Simulation summary

- InIr2Mg [P4/mmm, no. 123], H_i⁰, calculated in a cell of 32 atoms: BEEF-vdW N(E) within ~0.4 eV of EF 0.299 states/eV per atom
- FeNb6Sn2 [P31m, no. 157], Vac_Nb⁰ (13-fold site), calculated in a cell of 27 atoms: DFT (PBEsol) N(E) within ~0.4 eV of EF 0.825 states/eV per atom
- CaP4Ru6 [P-6m2, no. 187], N_i⁰, calculated in a cell of 33 atoms: BEEF-vdW N(E) within ~0.4 eV of EF 0.578 states/eV per atom
- Ni2VZn [P4/mmm, no. 123], Hg_Zn, 1 in every 8 substituted: r2SCAN+SOC N(E) within ~0.4 eV of EF 0.698 states/eV per atom
- Mo3Zn [Pm-3n]: HISS N(E) within ~0.4 eV of EF 0.467 states/eV per atom
- Al8InSr5 [R-3m, no. 166], Ca_Sr (18-fold site), 1 in every 20 substituted: HSE12 N(E) within ~0.4 eV of EF 0.338 states/eV per atom
- BaLiPdZn [R3m, no. 160]: AM05 N(E) within ~0.4 eV of EF 0.542 states/eV per atom
- Au3InSb [P3m1, no. 156]: DFT (PBEsol) N(E) within ~0.4 eV of EF 0.334 states/eV per atom
- La2AgCu4Ge3 [P-4m2]: MGGAC N(E) within ~0.4 eV of EF 0.373 states/eV per atom
- HfCo4Ag [F-43m], neutral Ag-on-Hf antisite, 24-atom cell: r2SCAN+rVV10 N(E) within ~0.4 eV of EF 0.840 states/eV per atom, electron spin polarization in an energy window around EF -57.12 %, net spin magnetic moment per cell 25.33 Bohr magnetons, largest on-site spin moment 1.834 Bohr magnetons
- C4Hf2Mo3N4Ta2Zr [C2/m, no. 12]: DFT (PBEsol) N(E) within ~0.4 eV of EF 0.366 states/eV per atom, highest zone-center phonon frequency of the computed cell 683.8 cm⁻¹
- NiPd3Se6 [R3, no. 146]: r2SCAN+rVV10 (remark: doubtful) N(E) within ~0.4 eV of EF 0.474 states/eV per atom
- T′-phase CuLa2O4, Co_Cu, 1 in every 5 substituted: HSE06 hybrid DFT N(E) within ~0.4 eV of EF 0.044 states/eV per atom, electron spin polarization in an energy window around EF -99.90 %, net spin magnetic moment per cell 5 Bohr magnetons, largest on-site spin moment 1.913 Bohr magnetons
- BRh6Sn4 [P63/mmc, no. 194], Vac_Sn⁰ (site 1 of 3), calculated in a cell of 44 atoms: r2SCAN meta-GGA N(E) within ~0.4 eV of EF 0.413 states/eV per atom
- CoCu2O2S2Sr2 [I4/mmm, no. 139], Zn_Cu, 1 in every 8 substituted: DFT-LDA N(E) within ~0.4 eV of EF 0.329 states/eV per atom, electron spin polarization in an energy window around EF -71.15 %, net spin magnetic moment per cell 7.05 Bohr magnetons, largest on-site spin moment 1.547 Bohr magnetons
- C3CrTaTi [Cm, no. 8]: r2SCAN meta-GGA (remark: doubtful) N(E) within ~0.4 eV of EF 0.228 states/eV per atom, largest on-site spin moment 2.072 Bohr magnetons
- Hf2Mo3Si4 [P21/c, no. 14]: r2SCAN+SOC N(E) within ~0.4 eV of EF 0.519 states/eV per atom
- Ni4UZn [F-43m, no. 216], Co_Ni, 1 in every 16 substituted: DFT (PBEsol) N(E) within ~0.4 eV of EF 1.296 states/eV per atom
- Mg2SiSnSr [I4mm, no. 107]: OFR2 N(E) within ~0.4 eV of EF 0.330 states/eV per atom
- Mo7Ti [P4/mmm, no. 123], Mo_Ti⁰, calculated in a cell of 32 atoms: DFT (PBEsol) N(E) within ~0.4 eV of EF 0.532 states/eV per atom
- ordered MoVS1.5Se2.5 [Pm, no. 6], Nb_Mo (next to 4 S and 2 Se), 1 in every 4 substituted: rev-vdW-DF2 N(E) within ~0.4 eV of EF 0.610 states/eV per atom, electron spin polarization in an energy window around EF -1.15 %, net spin magnetic moment per cell 0.504 Bohr magnetons, largest on-site spin moment 0.194 Bohr magnetons
- Nb2O8TiV [Cmmm, no. 65]: r2SCAN+D3(BJ)-ATM N(E) within ~0.4 eV of EF 0.346 states/eV per atom, electron spin polarization in an energy window around EF 63.68 %, largest on-site spin moment 1.832 Bohr magnetons
- BaLaTe2 [R3m, no. 160], Ba_i⁰, calculated in a cell of 28 atoms: rMS-RPBEl N(E) within ~0.4 eV of EF 0.554 states/eV per atom
- B2 AlNi: DFT-LDA N(E) within ~0.4 eV of EF 0.448 states/eV per atom
- As4CaY2Zr [P2/m, no. 10], Ba_Ca, 1 in every 4 substituted: DFT (PBEsol) N(E) within ~0.4 eV of EF 0.198 states/eV per atom
- BaCu2GaSe4 [I-42m, no. 121]: WC N(E) within ~0.4 eV of EF 0.407 states/eV per atom
- TiNb3B4 [Pmm2], C substituting for B (site 4 of 4), 1 in 16: HSE06 hybrid DFT N(E) within ~0.4 eV of EF 0.188 states/eV per atom
- MoTa3 [P4/nmm, no. 129], Vac_Mo⁰, calculated in a cell of 32 atoms: optB88-vdW N(E) within ~0.4 eV of EF 1.049 states/eV per atom
- SrHf29Si18 [Cm]: r2SCAN+SOC N(E) within ~0.4 eV of EF 0.476 states/eV per atom
- Ba2GaSi3 [Fmmm, no. 69], Vac_Ga⁰, calculated in a cell of 24 atoms: WC N(E) within ~0.4 eV of EF 0.467 states/eV per atom
- α-Ti: r2SCAN+rVV10 N(E) within ~0.4 eV of EF 1.150 states/eV per atom
- FeNi5Pt [R3m, no. 160], Co_Ni (site 3 of 5), 20% Co substitution: vdW-DF2 N(E) within ~0.4 eV of EF 1.159 states/eV per atom, electron spin polarization in an energy window around EF -62.11 %, net spin magnetic moment per cell 7.088 Bohr magnetons, largest on-site spin moment 2.599 Bohr magnetons